Simulation summary

Randomly distributed H interstitials in molybdenum (Im3̄m, No. 229) (12.0 defects per 100 lattice sites) was studied in GGA-PBEsol, where its root-mean-square displacement of atoms from their ideal lattice positions equals 0.06 angstrom, its largest principal strain against the perfect crystal at equal volume (in any cell, uncertain by up to 2 points) equals 0.2 % and its average number of molybdenum atoms coordinating an interstitial equals 4.

Within r2SCAN-D4/SMD//B3LYP-D4, the aqueous reaction H2O + Si(OH)3(NHSi(OH)3) → Si(OH)3(NH2) + Si(OH)4 (undissociated molecules at 1 mol/L in pure water, no explicit solvent) (remark: checked against only a few measurements) is found to have a Gibbs free energy of reaction at 25 °C of -42.6 kJ/mol.

Within ωB97M-V//r2SCAN+rVV10, the reaction EtSH → SEt* + H* (by S-H scission, opening one of the surface's Si-O bonds; EtSH = ethanethiol) on methylated amorphous SiO2 (a model of SiOCH), with 2.8 Si-CH3 and 1.4 OH per nm² (1.45 nm² cell) (remark: r2SCAN+rVV10 missed its lab check on barriers; one patch of a glass that a learned potential made; the slab may have a lower form) is found to have an Ea from the adsorbed state of 1.65 eV and an energy of the transition state with respect to the separated reactants of 1.01 eV.

the gas-phase dissociative ionization e⁻ + ReF4 → ReF3⁺ + F + 2 e⁻ was studied in ωB97M-V//ωB97X-D3(BJ) (remark: not checked against measurements), where its thermochemical threshold at 0 K equals 13.58 eV.

The Oᵢ-Oᵢ associate in sapphire (aluminum(III) oxide) (charge +1, spin 1/2, about C1 symmetry, nucleus: O with 1 O at 1.33 Å and 1 Al at 1.77 Å, part of the defect and with the most spin) was studied in HSE, where its ¹⁷O A-tensor eigenvalue of smallest magnitude equals 55.3 MHz, its intermediate-magnitude principal value of the ¹⁷O hyperfine tensor equals 56.8 MHz, its ¹⁷O principal hyperfine coupling constant (largest in magnitude) equals -250 MHz and its core contribution to the ¹⁷O Fermi contact term equals 85.2 MHz.

Within r²SCAN, an O atom (bonded to 1 In, 1 Ga and 1 Zn; 3.46 Å from the defect) at interstitial H (charge +1; as a hydroxyl; nearest metals Ga at 2.4 Å, Ga at 2.5 Å, In at 2.5 Å, In at 2.6 Å and Zn at 3.3 Å) in amorphous InGaZnO4 (remark: not checked against measurements; a learned potential made the glass; without the cell's charged background, about 0.2 eV higher per unit of positive charge; with the core hole its sign may differ) is found to have an initial-state O 1s core-level binding energy shift relative to the O average in the defect-free film of 0.11 eV and a ΔEB(O 1s, initial state) with respect to the same site in the defect-free cell of 0.07 eV.

the gas-phase reaction BCl2(OiPr) → BHCl2 + Me2CO was studied in PBE0-D3(BJ) (remark: not checked against measurements), where its one-step enthalpic barrier at 298 K equals 202.2 kJ/mol and its molar entropy of activation for one step at 298 K and 1 bar equals 3 J/(mol K).

Within HSE06 (relaxed in HSE06) + transition-state theory with r2SCAN prefactors, interstitial H in non-crystalline Ga₂O₃ (sample #5, 180 atoms) (remark: a learned potential made the glass; the activation energy is too high, to judge by measurements) is found to have a log10 of the defect diffusion coefficient in cm²/s for charge state +1 at 100 °C of -20.0, a log10 of the defect diffusion coefficient in cm²/s for charge state +1 at 200 °C of -16.0, a log10 of the defect diffusion coefficient in cm²/s for charge state +1 at 300 °C of -13.4 and a log10 of the defect diffusion coefficient in cm²/s for charge state +1 at 400 °C of -11.6.

an N vacancy in a stack of monoclinic ZrO2(010) between TiN(001) electrodes with 5.5 more O per nm² (topmost electrode plane facing the oxide at interface 1, 5 Ti ligands, Ns = 9.2×10¹³ cm⁻²) was studied in HSE (remark: one site in one model; the defect moves or rebonds away from this site; includes a wider rearrangement of the stack; not checked against measurements), where its formation energy with EF at the electrode Fermi level, relative to N₂ molecules equals -0.94 eV.

polar orthorhombic (Pca21) HfO2 ((101) film at +1% biaxial strain, lowest unconstrained path found for polarization reversal in 32 formula units) was studied in HSE06 on r2SCAN+rVV10 geometries, where its calculated band gap (at the transition state) equals 6.12 eV.

Within r2SCAN+rVV10//rev-vdW-DF2, the reaction AlH(Me-amd)* → Al(Me-amd)* + H* on Al-terminated θ-CuAl2(001) (Me-amd: N,N'-dimethylacetamidinate) (remark: this method puts whole depositions too far uphill) is found to have a reaction energy with each species adsorbed separately of 0.36 eV.

the gas-phase ion-pair formation e⁻ + PHF → PH⁺ + F⁻ + e⁻ was studied in ωB97M-V//ωB97X-D3(BJ) (remark: not checked against measurements), where its thermochemical threshold at 0 K equals 11.40 eV.

Within a collision-limit estimate on ωB97M-V//PBE0-D3(BJ), the gas-phase reaction Hf(OMe)3(OEt) → Hf(OMe)3 + OEt (remark: not checked against measurements) is found to have an upper-limit estimate of log10(k∞ / s⁻¹) at T = 200 °C of -32.3, an upper-limit estimate of log10(k∞ / s⁻¹) at T = 300 °C of -22.9 and an upper-limit estimate of log10(k∞ / s⁻¹) at T = 400 °C of -16.3.

A C atom (bonded to 2 H, C and Al; C-C 1.52 Å, C-Al 2.03 Å) of intact adsorbed AlEt3 on clean (100) surface of silicon with p(2×2) ordering of buckled dimers (coverage 0.85 × 10¹⁴ cm⁻²) was studied in HSE06 ΔSCF on r2SCAN+rVV10 geometries (remark: not checked against measurements; at best metastable, as a reacted form is lower), where its ΔEB(C 1s) with C bonded to 2 H, C and Al in gas-phase AlEt3 as zero equals -1.35 eV.

the reaction Ru(dmpd)* + H* → Ru* + Hdmpd* on Ru(10-11) (Hdmpd: 2,4-dimethyl-1,3-pentadiene, dmpd: 2,4-dimethylpentadienyl) was studied in harmonic transition-state theory on RPBE//rev-vdW-DF2 (remark: close to its periodic image, so may depend on the cell's size; the saddle is only one stage's, and another may be higher; DFT didn't follow the whole path; an earlier saddle may be higher), where its log₁₀(k1/s⁻¹), forward step, per site with θ = 1 for each adsorbed reactant, T = 200 °C equals -3.2, its log₁₀(k1/s⁻¹), forward step, per site with θ = 1 for each adsorbed reactant, T = 300 °C equals -0.3, its log₁₀(k1/s⁻¹), forward step, per site with θ = 1 for each adsorbed reactant, T = 400 °C equals 1.7 and its log10(k_rev/s⁻¹) at 300 °C, per site at unit coverages equals 3.2.

Within DLPNO-CCSD(T)/CBS//B3LYP-D4 plus ωB97M-V/SMD solvation, the oxidation of the Si–H bond in the silicon cluster model SiH(SiH₃)₂–H by aqueous H₂O₂ (3 more waters included explicitly, 1 mol dm⁻³ etchant, oxidation proceeds stepwise) (remark: this method missed its lab check) is found to have a G(reactant complex) − G(separated reactants) at 25 °C of 32.8 kJ/mol, a G_rel of the intermediate (adduct, 25 °C, separated reactants as reference) of 126.6 kJ/mol, a free energy of the second transition state (formation of the H-O bond with cleavage of the Si-H and O-O bonds) with respect to the isolated reactants at 25 °C of 148.7 kJ/mol and a free energy of the product complex with respect to the isolated reactants at 25 °C of -389.7 kJ/mol.